DFT results

Compound  Symmetry  System  Theory  Remark  Result
hydroxylated monoclinic HfO2(-111) surface (2.3 terminal OH/nm², 2.3 bridging OH/nm²)  -  surface Hf atom (bonded to 6 O, and to N of the adsorbate; 1.7 Å below the adsorbate-free surface's top heavy atom; one of 2 alike) beside intact adsorbed Hf(NMe2)4, coverage 0.76 × 10¹⁴ cm⁻²  r2SCAN ΔSCF on r2SCAN+rVV10 geometries  its lab check passed, but had no case like this; at best metastable, as a reacted form is lower; less sure for a transition metal in a compound  binding energy offset of the hafnium 4f7/2 photoemission peak from the substrate's own peak -0.04 eV; initial-state part of BE(Hf 4f7/2) − BE(substrate Hf 4f7/2) -0.01 eV; Hf 4f7/2 core-level shift from the substrate line (final-state part only) -0.03 eV
H/Si(001)-(2×1) with ε∥ = +3.0%  -  neutral Sb atom on Si's site, in-plane supercell area 2.51 nm²  r2SCAN+rVV10  -  mean Sb–host bond length with Sb in the top atomic layer 2.62 Å; mean distance from Sb in the second atomic layer to its bonded host neighbours 2.62 Å; mean length of the Sb atom's bonds to the host (in the third atomic layer (between the dimer rows)) 2.62 Å; mean length of the Sb atom's bonds to the host (in the third atomic layer (under a dimer row)) 2.57 Å; mean length of the Sb atom's bonds to the host (in the fourth atomic layer (between the dimer rows)) 2.61 Å; mean length of the Sb atom's bonds to the host (in the fourth atomic layer (under a dimer row)) 2.56 Å
gas-phase ion-pair formation e⁻ + MoO2(NMe2) → MoO2⁻ + NMe2⁺ + e⁻  -  -  ωB97M-V//ωB97X-D3(BJ)  not checked against measurements; unsure, as CCSD(T) disagrees; a ground state's spin is unsure; the ion is taken intact, though it has a lower isomer  thermodynamic threshold energy at 0 K 10.55 eV
wurtzite AlN with Sc on 29.2% of the cation sites  -  stress-free, one quasi-random Al34Sc14N48 cell, lowest unconstrained path found for polarization reversal in 48 formula units  HSE06 on r2SCAN+rVV10 geometries  -  calculated band gap E_g (at the transition state) 4.08 eV
a-In–Ga–Zn–O with cation ratio In:Ga:Zn = 1:2:1  -  H on metal at an O vacancy holding one H (charge -1; with two electrons trapped on metals)  LAK on r2SCAN geometries  such values missed their lab check, which had only other elements; a learned potential made the glass; some sites may ionize in a larger cell; some sites aren't minima in HSE06; some sites include a lasting rearrangement of the glass; most sites are probably less stable than at charge +1  average absolute value of C_Q(²H) across 12 sites 0.073 MHz; minimum magnitude of the ²H quadrupolar coupling constant C_Q over 12 sites 0.030 MHz; magnitude of the ²H NQCC C_Q, highest of 12 sites 0.092 MHz; 1σ dispersion in the magnitude of C_Q (e²qQ/h) for ²H over 12 sites 0.018 MHz
an adlayer of atomic I on Co/Si-terminated CoSi(100)  -  1.17 nm² cell  RPBE//rev-vdW-DF2  not checked against measurements  ΔE_f per adsorbate at 0.9 nm^-2 vs. I2(g), mean -1.19 eV; ΔE_f per adsorbate at 1.7 nm^-2 vs. I2(g), mean -1.19 eV; ΔE_f per adsorbate at 2.6 nm^-2 vs. I2(g), mean -1.17 eV; ΔE_f per adsorbate at 3.4 nm^-2 vs. I2(g), mean -1.16 eV; ΔE_f per adsorbate at 4.3 nm^-2 vs. I2(g), mean -1.14 eV; ΔE_f per adsorbate at 5.1 nm^-2 vs. I2(g), mean -1.12 eV
La-substituted AlN in the rocksalt structure (La cation-site fraction 8.33%)  -  zero external stress, random alloy modelled by one Al44La4N48 SQS  DFT (LDA)  the same calculation in r2SCAN+rVV10 missed its lab check  energy difference from the wurtzite phase, E − E_wurtzite 378.2 meV per formula unit
gaseous AsH2(OtBu)  -  -  PBE0-D3(BJ)  -  electric dipole moment 1.41 D; HOMO level -7.56 eV; calculated HOMO–LUMO gap 7.15 eV; zero point energy 371.3 kJ mol⁻¹; S⦵(298 K) 382 J/(mol K); harmonic wavenumber of the strongest infrared band 2136 1/cm
hydroxylated hexagonal La2O3(0001), with 10.0 OH per nm²  -  etch step *La + *OH + HBr(g) → *La-Br + H2O(g) (HBr turning OH into H2O), 1.20 nm² slab cell  RPBE//r2SCAN+rVV10  not checked against measurements; a better way to the gas may need less; the surface has many forms, and lower ones may exist; the surface is metastable, as it has a lower form  desorption energy (E_des) of the gas-phase product 0.03 eV
Σ = 57 (774)/[1-10] symmetrical tilt boundary in BCC molybdenum  -  -  RPBE  the same calculation in r2SCAN missed its lab check  σ_GB (grain boundary energy) 1.965 J m⁻²
clean (0001) facet of Ru  -  reaction Ru(dmbd)(CO)3 → Ru(dmbd)(CO)2* + CO* (Ru(dmbd)(CO)3 = tricarbonyl(2,3-dimethylbutadiene)ruthenium) at a full inhibitor layer of ethanol (bound by EtOH → C2H5O* + ½ H2; 5.7 per nm²), less one molecule per cell,, in-plane cell area 1.57 nm²  r2SCAN+rVV10  the inhibitors move aside, over an unknown barrier  transition-state Ru-C distance of the reacting pairs, shorter of the two 1.88 Å; longer of the two Ru-C distances involved in the reaction at the transition state 2.57 Å; reacting Ru–Ru distance in the transition state 2.76 Å
α-cristobalite SiO2(101) surface with 4.9 single silanols/nm²  -  etch step (*O)3Si(OCH3) + HF(g) + H2O(g) → (*O)2SiF(OCH3) + *OH + H2O(g) (HF breaking the Si-O back bond, with H2O as the proton's relay), A_cell = 1.63 nm²  HSE06-D3(BJ)//r2SCAN+rVV10 with a ωB97M-V cluster correction  not checked against measurements; a better way to the gas may need less; the product is barely a minimum  desorption energy of the gas-phase product 0.52 eV
Ta(NMe2)5 adsorbed on β-Si3N4(0001) with 6.0 NH2 and 6.0 NH per nm²  -  molecularly adsorbed at 0.67 per nm²  r2SCAN+rVV10  not checked against measurements  E_ad (negative values indicate attraction to the surface) -0.73 eV
Al3Zr  I4/mmm, no. 139  Mg_Al, Al on 4c sites, Al3Zr prototype (D0_23)  LAK + defect scattering theory  not checked against measurements  Tr(Δρ_0)/(3c) (c → 0) 2.77 μΩ cm per at.%
amorphous InGaZnO4  -  O atom (bonded to 1 In, 1 Ga and 1 Zn; to 1 In, 1 Ga and 2 Zn without the defect; 3.67 Å from the defect) at an O vacancy (charge +2; the missing O was bonded to 1 In, 1 Ga and 1 Zn; nearest metals In at 2.2 Å, Ga at 2.4 Å, Zn at 2.7 Å, Zn at 2.8 Å and In at 3.2 Å)  DFT-r2SCAN  such values missed their lab check; a learned potential made the glass  nuclear quadrupole coupling constant C_Q of ¹⁷O 5.13 MHz; asymmetry parameter η of the electric field gradient tensor 0.37
hydroxylated rutile SnO2(110), with 4.7 terminal OH and 4.7 bridging OH per nm², after replacing 0.8 OH per nm² by F  -  1.29 nm² cell  r2SCAN+rVV10  sensitive to the slab's thickness  E_VBM − E_vac for the upper half of the slab -7.64 eV; LUMO level of the upper half of the slab relative to vacuum -5.38 eV
an isolated pair of neutral Kr and Lu atoms  -  lowest electronic state found, relative to the separate atoms  scalar-relativistic r2SCAN  not checked against measurements  V(r = 3.75 Å) 0.016 eV
fluorinated wurtzite ZnO(10-10) with 11.9 F/nm²  -  ligand transfer F* + Sn(acac)2 → acac* + SnF(acac), which hands acac to a top Zn atom (originally bonded to 4 F and 1 O), 1.34 nm² slab cell  HSE06-D3(BJ)//r2SCAN+rVV10  r2SCAN+rVV10 missed its lab check on barriers; a higher saddle may lie on the way; a lower path may exist; the barrier may be largely the molecule's release from another site; the saddle may be that of another motion; the surface is metastable, as it has a lower form  activation barrier relative to the adsorbed state 0.61 eV; apparent activation barrier relative to the separated reactants -0.99 eV; activation energy of the reverse reaction, measured from the adsorbed products 1.12 eV
amorphous In-Ga-O with In:Ga = 3:1  -  O atom (neighbours Ga at 1.82 Å (which has 4 O), In at 2.08 Å (5 O), In at 2.13 Å (5 O); 2.39 Å from the defect) at an O vacancy (charge +2; the missing O was bonded to 4 In; nearest metals In at 2.4 Å, In at 2.5 Å, In at 2.6 Å, In at 3.1 Å and In at 3.2 Å)  HSE06 on r2SCAN geometries  such values missed their lab check; a learned potential made the glass; includes a lasting rearrangement of the glass  nuclear quadrupole coupling constant C_Q of ¹⁷O 5.23 MHz; asymmetry parameter η of the electric field gradient tensor 0.20
gaseous LaCl3(OH2)  -  name: aquatrichlorolanthanum  ωB97M-V without VV10//ωB97X-D3(BJ)  not checked against measurements  isotropic static electronic polarizability 14.2 Å^3
freestanding 2H-WS2 monolayer with one S vacancy  -  -  r2SCAN+rVV10 + SOC  such values missed their lab check  trap level E_t − E_v (0/-) 1.58 eV; trap depth E_c − E_t (0/-) 0.13 eV; defect level ε(0/-1) with respect to the vacuum level -4.14 eV
cubic BAs  F-43m  Co on B's site  r2SCAN with HSE06 band edges  this method missed its lab check on levels  zero-phonon line for electron capture in charge state 0 0.98 eV; Franck–Condon relaxation energy on electron trapping by the 0 charge state 0.11 eV; mean phonon energy E_ph for capture of an electron by the 0 charge state 68 meV; lower limit of the Huang-Rhys parameter for electron capture at q = 0 1.6; classical barrier for electron capture by multiphonon emission at a center of charge 0 1.72 eV; photoluminescence linewidth at 300 K for recombination of a conduction-band electron with the defect in charge state 0 0.22 eV
amorphous In-Zn-O with In:Zn = 1:1  -  Zn atom (bonded to 4 O; 3.46 Å from the defect) at an O vacancy (charge +2; the missing O was bonded to 2 In and 1 Zn; nearest metals In at 2.0 Å, In at 2.1 Å, Zn at 2.8 Å, Zn at 3.3 Å and Zn at 3.5 Å)  DFT-r2SCAN  not checked against measurements; a learned potential made the glass; without the cell's charged background, about 0.2 eV higher per unit of positive charge; with the core hole its sign may differ  initial-state Zn 1s core-level binding energy shift relative to the Zn average in the defect-free film -0.18 eV; Zn 1s BE shift (initial state only, same atom, defective minus pristine) 0.00 eV
water attack in the aqueous phase that breaks the Si–Si bond of SiHF-Si on a (100)-type edge of a ten-atom silicon cage passivated with hydrogen  -  in neat water with 3 additional explicit waters, associative route  LC-ωPBE-D3(BJ)/SMD//B3LYP-D4  this method missed its lab check  ΔG of the reactant complex vs. separated reactants (25 °C) 23.6 kJ mol⁻¹; ΔG‡(TS1) relative to separated reactants (Si–O formation + 2 H transfers, 25 °C) 61.9 kJ mol⁻¹; G(first intermediate, adduct) − G(separated reactants) at 25 °C 59.4 kJ mol⁻¹; ΔG(TS2, Si–Si cleavage) vs. separated reactants at 25 °C 91.5 kJ mol⁻¹; relative Gibbs energy ΔG of INT2 (bond cleaved, incoming group bound to the central atom, 25 °C, separated reactants as zero) 83.2 kJ mol⁻¹; Gibbs free energy of TS3 (2 H transfers) relative to the separated reactants at 25 °C 83.8 kJ mol⁻¹
gaseous InMe(NCO)⁻  -  anion of: (isocyanato)(methyl)indium  ωB97M-V//ωB97X-D3(BJ)  -  2S+1 (ground state) 1
Si2=N• dangling bond near the Si3N4/polar GaN interfaces  -  3.4 Å deep in a-Si3N4 on N-face GaN (000-1), interface 2  DFT-HSE06  one site in one model; this method missed its lab check  isotropic N-14 hyperfine coupling constant of the atom with the largest spin density, charge state 0 34.7 MHz
Ge–Si bond cleavage in Ge(OH)2F-SiH3 (a cluster model of SiGe) by F⁻ in aqueous solution  -  3 additional explicit water molecules, 1 M etchant, associative mechanism  ωB97M-V/SMD//B3LYP-D4  this method missed its lab check; B3LYP-D4 and ωB97M-V disagree, so the saddle may be misplaced; ωB97M-V's barriers for Ge and SiGe are far above those from measured etch rates  gas-phase electronic component of the free-energy barrier at 25 °C -48.0 kJ mol⁻¹; continuum solvation contribution to the Gibbs energy of activation at 25 °C 135.9 kJ mol⁻¹; ZPE contribution to ΔG‡ at 25 °C 7.4 kJ mol⁻¹; ΔH‡_thermal (25 °C, excl. ZPE) -4.5 kJ mol⁻¹; −TΔS contribution to ΔG‡ at 25 °C 64.8 kJ mol⁻¹
gaseous FeCpMe(CO)⁺  -  quartet, cation of: carbonyl(cyclopentadienyl)(methyl)iron  B2GP-PLYP-D3(BJ)//ωB97X-D3(BJ)  a ground state's spin is unsure; spin-contaminated  doublet-state electronic energy with respect to the quartet state -0.02 eV
amorphous In-Zn-O with In:Zn = 5:1  -  In atom (bonded to 5 O; 2.78 Å from the defect) at interstitial H (charge -1; as a hydroxyl; nearest metals In at 2.6 Å, In at 2.7 Å, In at 2.8 Å, In at 2.9 Å and In at 2.9 Å)  HSE06 on r2SCAN geometries  such values missed their lab check, which had only other elements; a learned potential made the glass; it may ionize in a larger cell; metals trap two of the electrons, and in HSE06 such forms are almost never as stable as charge +1; includes a lasting rearrangement of the glass  ¹¹⁵In quadrupolar coupling constant C_Q -186 MHz
Ta2N  P-3m1  randomly placed C atoms on N sites, 3.0 per 100 lattice sites, or 9% of the N sites  DFT-PBEsol  -  theoretical density 15.7 g/cc; volumetric strain with respect to the ideal crystal with an equal number of sites (error bar of at least 0.5 percentage points) 0.2 %
Si0.5Ge0.5(100)-(2×1):H with one H per dimer atom  -  surface Ge atom (bonded to H and 2 Ge, and to Br of the adsorbate; level with the adsorbate-free surface's top heavy atom) beside reacted Br2 (split into Br (on Ge) and Br (on Si)), coverage 0.82 × 10¹⁴ cm⁻²  HSE06 ΔSCF on r2SCAN+rVV10 geometries  its lab check passed, but had no case like this; one random arrangement of the alloy; a 3p hole stands in for the 3d one; other products may be lower  BE(Ge 3d5/2) relative to E_vac of the surface prior to adsorption (single-line experimental calibration) 34.43 eV; binding energy offset of the germanium 3d5/2 photoemission peak from the substrate's own peak 0.75 eV
gaseous AlMe2(NMe3)  -  name: dimethyl(trimethylamine)aluminium  ωB97M-V//ωB97X-D3(BJ)  -  weight of Al-centered 3p orbitals in the relaxed anion's excess-electron orbital 42 %; weight of Al-centered 3s orbitals in the relaxed anion's excess-electron orbital 30 %; weight of C-centered 2p orbitals in the relaxed anion's excess-electron orbital 8 %; weight of H-centered 1s orbitals in the relaxed anion's excess-electron orbital 6 %; excess-electron MO fraction outside the free atoms' occupied AO shells (optimized anion) 9 %; r_rms of the extra electron's orbital in the relaxed anion 2.3 Å